First-principles data

A Hf atom (bonded to 5 O at 1.96 to 2.17 Å; 6.1 Å from the defect's centre; 1.2 Å into the monoclinic HfO2 from the interface) at an O vacancy with added 2 H (charge +4; 0.5 Å into the amorphous SiO2 from the interface) in a stack of monoclinic HfO2(001) on amorphous SiO2 was studied in r²SCAN ΔSCF on HSE06 geometries (remark: atoms' shifts narrowly missed their lab check; one small model of the interface; atoms move off their sites; the passivant doesn't stay bonded at the defect; a final state kept from drawing electrons into an empty level; the frozen core made Hf's shifts 21% too large in test molecules), where its Hf 4f XPS peak shift on the binding-energy scale, measured from the mean position inside the defect-free monoclinic-phase HfO2 equals 1.51 eV.
Within PBEsol ΔSCF on r²SCAN geometries, Mg on Hf's site next to S on O's site in monoclinic HfO2 (space group P21/c) (charge +2, on the O site with 3 Hf at 2.04 to 2.14 Å, atom: Hf with 6 O at 2.02 to 2.24 Å and 1 S at 2.64 Å, 2.3 Å from the defect) (remark: such values missed their lab check, which had only other elements; the frozen core may make Hf's shifts 10 to 20% too large) is found to have a Hf 4f core-level shift relative to the perfect crystal of 0.42 eV.